Crystal & Symmetry & Functional & Result \\
\hline
CuSeO3 & P21/c & DFT-r2SCAN & first-neighbor distance r(Se–O) 1.68 Å; first-neighbor distance r(Cu–O) 1.93 Å \\
Sr2La2CuTi3O12 & P4/mmm & r2SCAN+U & first-neighbor distance r(Ti–O) 1.75 Å; first-neighbor distance r(Cu–O) 1.93 Å; first-neighbor distance r(La–O) 2.54 Å; first-neighbor distance r(Sr–O) 2.56 Å \\
C16H14N2O4Zn & P-1 & r2SCAN+rVV10 & first-neighbor distance r(H–C) 1.08 Å; first-neighbor distance r(C–O) 1.26 Å; distance between nearest carbon atoms 1.33 Å; first-neighbor distance r(N–C) 1.34 Å; first-neighbor distance r(Zn–O) 2.04 Å \\
UTl$_2$Cl$_6$ & C2/m, No. 12 & r2SCAN+U & first-neighbor distance r(U–Cl) 2.61 Å; first-neighbor distance r(Tl–Cl) 3.25 Å \\
MoTe$_2$ & Pmn2$_1$, No. 31 & r2SCAN+rVV10 & first-neighbor distance r(Mo–Te) 2.70 Å \\
MnRa$_3$O$_5$ & I4/mcm, No. 140 & r2SCAN+U & first-neighbor distance r(Mn–O) 1.78 Å; first-neighbor distance r(Ra–O) 2.74 Å \\
Bi$_3$Y$_{10}$Sb$_3$ & P$\bar{6}$2m, No. 189 & r2SCAN+rVV10 & first-neighbor distance r(Y–Sb) 3.06 Å; first-neighbor distance r(Y–Bi) 3.08 Å; distance between nearest yttrium atoms 3.12 Å \\
Li8Pr7Ge10 & Cmmm & DFT-r2SCAN & distance between nearest germanium atoms 2.50 Å; first-neighbor distance r(Li–Ge) 2.61 Å; distance between nearest lithium atoms 2.61 Å; first-neighbor distance r(Pr–Ge) 3.13 Å; first-neighbor distance r(Li–Pr) 3.15 Å \\
AlAgY$_6$ & I4/mmm, No. 139 & DFT-r2SCAN & first-neighbor distance r(Y–Ag) 3.17 Å; first-neighbor distance r(Y–Al) 3.17 Å; distance between nearest yttrium atoms 3.51 Å \\
SnAu$_5$Ag$_4$ & P4/mmm, No. 123 & DFT-r2SCAN & distance between nearest gold atoms 2.83 Å; distance between nearest silver atoms 2.84 Å; first-neighbor distance r(Au–Sn) 2.96 Å \\
AgRh$_2$Mg$_3$Y$_3$ & P$\bar{6}$2m, No. 189 & DFT-r2SCAN & first-neighbor distance r(Mg–Ag) 2.75 Å; first-neighbor distance r(Mg–Rh) 2.83 Å; first-neighbor distance r(Y–Rh) 3.00 Å \\
Br10 Ce6 Co1 & P-1, No. 2 & r2SCAN+rVV10 & first-neighbor distance r(Ce–Co) 2.49 Å; first-neighbor distance r(Ce–Br) 2.93 Å \\